{"compound": "Pt2Si (diplatinum silicide)", "space_group": "I4/mmm, No. 139", "system": "0.2 at.% excess Pt", "method": "PBEsol + dilute-defect thermodynamics", "remark": "the same calculation in r2SCAN missed its lab check on diffusion in compounds; a lower path may exist", "apparent activation energy for diffusion parallel to c by the Si vacancy mechanism at 300 °C, formation and migration energies combined [eV]": 3.91, "effective activation energy for diffusion along c via the Pt antisite-vacancy pair at 300 °C (formation + migration) [eV]": 3.72, "effective activation energy for diffusion along c via the Si antisite-vacancy pair at 300 °C (formation + migration) [eV]": 7.43, "effective activation energy for divacancy-mediated diffusion along the c axis at 300 °C (formation + migration) [eV]": 3.19, "apparent activation energy for diffusion parallel to c by the Si interstitial mechanism at 300 °C, formation and migration energies combined [eV]": 5.59}
{"compound": "rock salt magnesium oxide", "system": "Fe substituting for Mg (Fe_Mg)", "method": "r²SCAN with HSE06 band edges", "remark": "the carriers may be the host's own; a charge may not be stable; this method missed its lab check", "maximum stable charge state [e]": 3}
{"compound": "surface reaction RuO4_ads → RuO3_ads + O_ads on Ru(0001) with 11.8 × 10¹⁴ cm⁻² of preadsorbed Si", "system": "1.02 nm² cell", "method": "harmonic transition-state theory on RPBE//rev-vdW-DF2", "remark": "it may split as it lands; the layer has a lower arrangement that the search missed; the barrier may be too high, as the path starts above the reactants' lowest state; the saddle has no imaginary mode on a rigid slab; the surface itself rearranges; the layer rearranges into a lower form than its reference; may be too fast, as any rise to the separated fragments isn't counted", "log10(k_f/s⁻¹) at 200 °C": 10.7, "log10(k_f/s⁻¹) at 300 °C": 11.1, "log10(k_f/s⁻¹) at 400 °C": 11.4}
{"compound": "(101)-oriented α-cristobalite SiO2 with a single-silanol surface concentration of 4.9 × 10¹⁴ cm⁻²", "system": "C atom (in a molecule with no bond to the surface; bonded to O and 2 C; one of 2 alike) of intact adsorbed acetylacetone (enol), coverage 0.61 per nm²", "method": "PBEsol ΔSCF on r²SCAN+rVV10 geometries", "remark": "not checked against measurements", "C 1s BE relative to C coordinated to O and 2 C in acetylacetone vapor (1.25, 1.43 and 1.50 Å from the adjacent heavy atoms) [eV]": 0.27}
{"compound": "hydroxylated monoclinic HfO2(-111) with 2.3×10¹⁴ cm⁻² terminal and 2.3×10¹⁴ cm⁻² bridging OH groups", "system": "reaction O-Hf(C5H5)(NMe2)2* + O3 → O-Hf(C5H5)(NMe2)(NMeCH2-OOOH)* (oxidant's insertion; following O-H* + HfCp(NMe2)3 → O-Hf(C5H5)(NMe2)2* + HNMe2; the grafted Hf is bonded to two O of the surface), 1.31 nm² cell", "method": "RPBE//r²SCAN+rVV10", "remark": "not checked against measurements; an electron probably moves on adsorption; its electronic state is in doubt; the surface has already gained unpaired spins", "reactant adsorption energy (negative if bound) [eV]": -0.59}
{"compound": "monoclinic (P21/c) HfO2 with Al on 6.25% of the cation sites and Nb on 6.25% of the cation sites", "system": "clamped to the polar phase's (001) plane at +2% biaxial strain, in its own lowest orientation, one quasi-random Hf28Al2Nb2O64 cell", "method": "r²SCAN+rVV10", "cell volume divided by the number of cation sites [Å3]": 33.98, "mean biaxial stress (tension positive) [GPa]": 0.7}
{"compound": "tBuNH2 adsorbed on bare Si(100), with buckled dimers (p(2×2))", "system": "coverage 0.85 per nm², intact", "method": "r²SCAN+rVV10", "remark": "this method missed its lab check", "adsorption energy, defined as E(adsorbate/surface) − E(surface) − E(free adsorbate) [eV]": -1.91}
{"compound": "the reaction Ni(acac)* → Ni* + acac* on Si-terminated NiSi2(111)", "system": "acac: acetylacetonate", "method": "harmonic transition-state theory on r²SCAN+rVV10//rev-vdW-DF2", "remark": "the same calculation in rev-vdW-DF2 missed its lab check on barriers; the barrier may be far too high, as the path may not begin at the reactant's lowest pose; an earlier saddle may be higher", "log10(k_f/s⁻¹) at 200 °C": 5.9, "log10(k_f/s⁻¹) at 300 °C": 7.4, "log10(k_f/s⁻¹) at 400 °C": 8.5, "log10 k_b (s⁻¹ per site, unit coverages) at 300 °C": 7.4}
{"compound": "ZnInGaO4 (indium gallium zinc oxide)", "space_group": "R3m, No. 160", "system": "P substituting for In (P_In), ordered model, charge +2", "method": "r2SCAN", "P self-force constant along the softest principal axis [eV/Å²]": 21.4, "on-site IFC of P (intermediate axis) [eV/Å²]": 25.0, "largest eigenvalue of the on-site force-constant matrix of P [eV/Å²]": 25.0}
{"compound": "Al-Ta co-doped m-ZrO2 (P21/c), 6.25 cat% Al and 6.25 cat% Ta", "system": "stress-free, one quasi-random Zr28Al2Ta2O64 cell", "method": "r2SCAN", "ε_r^S (static, mean)": 20.3, "smallest eigenvalue of the static ε_r tensor at zero strain change": 16.8, "intermediate principal clamped static permittivity ε^S": 21.1, "highest principal static k value at fixed strain": 22.9}
{"compound": "(411)-twinned interface between two C11b MoSi2 crystals", "method": "RPBE", "remark": "not checked against measurements", "specific grain boundary energy [J m-2]": 1.783}
{"compound": "cristobalite-like germanium diselenide", "space_group": "I-42d, No. 122", "system": "Si interstitial defect (Si_i)", "method": "r²SCAN+rVV10 with HSE06 band edges", "remark": "a lower state may be missing; a further charge may be stable", "maximum stable charge state [e]": 2, "lower end of the stable charge-state range [e]": -2}
{"compound": "SiH3F on Si-terminated CoSi2(111)", "method": "optB88-vdW//rev-vdW-DF2", "remark": "the same calculation in rev-vdW-DF2 missed its lab check", "energy of adsorption (negative = exothermic) [eV]": -0.30, "energy of formation from HF(g), SiH4(g) and H2(g) [eV]": -1.47}
{"compound": "gas-phase ion-pair formation e⁻ + MoCp(allyl)(CO) → MoCp(allyl)⁻ + CO⁺ + e⁻", "method": "B2GP-PLYP-D3(BJ)//ωB97X-D3(BJ)", "remark": "not checked against measurements; a ground state's spin is unsure", "thermochemical threshold at 0 K [eV]": 15.30}
{"compound": "Cl⁻ formation from gaseous SbClBr by electron-induced ion-pair dissociation, leaving SbBr⁺", "method": "PBE0-D3(BJ)//ωB97X-D3(BJ)", "remark": "not checked against measurements", "thermochemical threshold at 0 K [eV]": 7.95}
{"compound": "C-adsorbed NiSi(010) surface in the MnP structure, 1 C atom per cell", "system": "114 Å² surface cell", "method": "r2SCAN", "mean Ni–C bond distance across the interface between added atoms and substrate [Å]": 2.06, "mean Si–C bond distance across the interface between added atoms and substrate [Å]": 1.81}
{"compound": "carbon–xenon neutral-atom pair in isolation", "system": "lowest electronic state found, the interaction energy over the bare nuclei's repulsion", "method": "scalar-relativistic r²SCAN", "remark": "not checked against measurements", "screening function φ(1 Å)": 0.0153, "screening function φ(1.1 Å)": 0.0110, "screening function φ(1.2 Å)": 0.00771, "screening function φ(1.3 Å)": 0.00532, "screening function φ(1.4 Å)": 0.00361, "screening function φ(1.5 Å)": 0.00242}
{"compound": "reaction Al(CH3CH(CH2)CH3)2(dmap)* → Al(CH3CH(CH2)CH3)2* + dmap* on Al-terminated θ-CuAl2(001)", "system": "dmap: 1-dimethylamino-2-propoxide", "method": "rev-vdW-DF2", "remark": "this method missed its lab check; the barrier may be too low, as DFT didn't follow the whole path; DFT didn't follow the whole path", "forward activation barrier from the adsorbed reactant [eV]": 0.79, "apparent activation energy relative to the gas-phase reactant [eV]": -0.96}
{"compound": "gas-phase dissociative ionization e⁻ + Pt(MeCp) → Pt⁺ + MeCp + 2 e⁻", "method": "ωB97M-V//ωB97X-D3(BJ)", "remark": "not checked against measurements; far from the other functionals", "thermochemical threshold at 0 K [eV]": 11.00}
{"compound": "near-interface oxygen vacancy in a-Al2O3/a-InGaZnO4", "system": "2.5 Å into the amorphous InGaZnO4 from interface 2, at a site bonded to 1 Ga + 2 In + 1 Zn, Fermi level at the VBM of amorphous InGaZnO4, against O2 molecules", "method": "HSE06", "remark": "one site in one model; a nearby site is lower; a lower state of another sort isn't counted; a lower structure may be missing; not checked against measurements", "defect formation energy in charge state +2 [eV]": -0.98}
{"compound": "the reaction SiF3I* → SiF3* + I* on Co/Si-terminated CoSi(100)", "method": "r²SCAN+rVV10//rev-vdW-DF2", "remark": "the same calculation in rev-vdW-DF2 missed its lab check; the slab's lower magnetic state isn't used", "forward activation barrier from the adsorbed reactant [eV]": 0.23, "apparent activation energy relative to the gas-phase reactant [eV]": -0.61}
{"compound": "amorphous In-Ga-Zn oxide (In:Ga:Zn = 2:2:1)", "system": "O atom (bonded to 3 In and 1 Zn; 3.22 Å from the defect) at interstitial H (charge -1; as H on metal; nearest metals Ga at 1.8 Å, Zn at 1.9 Å, In at 2.0 Å, Ga at 3.3 Å and Zn at 3.7 Å)", "method": "HSE06 on r²SCAN geometries", "remark": "such values missed their lab check; a learned potential made the glass; usually not the lowest form at this charge", "¹⁷O quadrupolar coupling constant C_Q [MHz]": -2.21}
{"compound": "aqueous conversion of [Sn(C3H2O4)(H2O)2] (seesaw, singlet, ligand bound by 2 carboxyl O) to [Sn(C3H2O4)(H2O)3] (square pyramidal, singlet, ligand bound by 2 carboxyl O)", "system": "balanced by liquid water; ligand, in any protonation state: malonate", "method": "ωB97M-V/SMD//B3LYP-D4 with 12 explicit outer waters and a learned potential's vibrations", "remark": "not checked against measurements; unsure by about 10 kJ/mol", "ΔG⦵ at 25 °C [kJ mol⁻¹]": 5.0}
{"compound": "gaseous VCl2(NMe2)", "system": "name: dichloro(dimethylamido)vanadium", "method": "ωB97M-V//ωB97X-D3(BJ)", "remark": "not checked against measurements; spin-contaminated", "adiabatic ionization energy [eV]": 8.09}